At the DD-r2SCAN level, Ta on Sn's site next to Zn on Sn's site in rutile SnO2 [P42/mnm] (in its lowest form at each charge) (remark: not checked against measurements) shows a trace of the relaxation volume tensor for q = +1, E$_{F}$ at the VBM of 1.1 Å³ and a charge-state +1 relaxation volume, Fermi level pinned to the conduction band edge of 9.7 Å³. According to LDA, polar orthorhombic (Pca21) HfO2 with Y on 6.25% of the cation sites and compensating vacancies on 1.56% of the O sites (clamped to the polar phase's (001) plane at -1% biaxial strain, in its own lowest orientation, one quasi-random Hf30Y2O63 cell) (remark: not checked against measurements) has an energy relative to the polar o-phase (Pca2_1) film of 0.0 meV per formula unit. At the r2SCAN+rVV10 level, the reaction O-H* + NiCp2 → O-Ni(C5H5)* + CpH (first ligand exchange) on hydroxylated alpha-Al$_{2}$O$_{3}$ (0001) surface with 15.3 bridging OH groups per square nanometre (1.37 nm² supercell) (remark: this method missed its lab check on barriers) shows an activation energy from the adsorbed state of 1.97 eV, an energy of the transition state above the separated reactants of 1.22 eV, a backward barrier from an intermediate of 1.19 eV and a max(E$_{j}$ − E$_{i}$) over all states i and later states j of the reaction path, including the desorbed state of 1.97 eV. At the r2SCAN level, an O atom (bonded to 1 In, 1 Ga and 1 Zn; 2.35 Å from the defect) at interstitial H (charge -1; as a hydroxyl; nearest metals Zn at 2.4 Å, In at 2.7 Å, In at 2.8 Å, In at 2.8 Å and Ga at 3.4 Å) in amorphous indium gallium zinc oxide with an atomic ratio of In:Ga:Zn = 4:2:3 (remark: not checked against measurements; a learned potential made the glass; it may ionize in a larger cell; metals trap two of the electrons, and in HSE06 such forms are almost never as stable as charge +1; includes a lasting rearrangement of the glass; without the cell's charged background, about 0.2 eV higher per unit of positive charge; with the core hole its sign may differ) shows an initial-state O 1s core-level binding energy shift relative to the O average in the defect-free film of 0.59 eV and an initial-state contribution to the O 1s binding energy shift, referenced to the same atom with no defect present of 0.23 eV. According to r2SCAN, a Zn atom (bonded to 5 O at 1.98 to 2.12 Å) in amorphous gallium-zinc oxide (1:1 Ga:Zn) (quenched, defect-free, sample ID 4) (remark: such values missed their lab check; a learned potential made the glass) has a QCC C_Q for Zn-67 of 18.0 MHz and an electric field gradient asymmetry parameter of 0.74. According to binary-encounter-Bethe (BEB) theory on Hartree-Fock orbitals with an ωB97M-V threshold, gaseous Ir(iPr-amd)(C2H4) (name: (N,N'-diisopropylacetamidinato)(ethylene)iridium) (remark: not checked against measurements) has a total ionisation cross section σ$_{ion}$ for 8 eV electrons of 0.466 Å², a total ionisation cross section σ$_{ion}$ for 10 eV electrons of 1.46 Å², a total ionisation cross section σ$_{ion}$ for 12 eV electrons of 3.01 Å², a total ionisation cross section σ$_{ion}$ for 15 eV electrons of 6.34 Å², a total ionisation cross section σ$_{ion}$ for 20 eV electrons of 14.0 Å² and a total ionisation cross section σ$_{ion}$ for 30 eV electrons of 25.4 Å². According to rev-vdW-DF2, an interstitial Ti atom located within the sheet of suspended monolayer TiS$_{3}$ (remark: depends on the cell's size; a carrier spreads over the cell; the same atoms are lower as another defect; not checked against measurements) has a binding energy of the free neutral atom to the sheet (positive if bound) of 6.10 eV. According to r2SCAN+rVV10//rev-vdW-DF2, atomic N adsorbed on Ir(111) precovered with 3.9 N per nm² (1.03 nm² cell) (remark: the same calculation in rev-vdW-DF2 missed its lab check on clean surfaces) has a ΔE$_{f}$ [NH$_{3}$(g)/H$_{2}$(g) reference] of 1.09 eV and a change in E$_{ads}$ with respect to the pristine surface (positive = less strongly bound) of 0.57 eV.